PBEsol gives HfTaTiRuO8 [P-1, no. 2] (remark: doubtful: the cell and its end members may not have kept one structure) an energy of mixing from HfTaTi2O8 and HfTaRu2O8 in the C2/m structure of -14.59 meV/atom.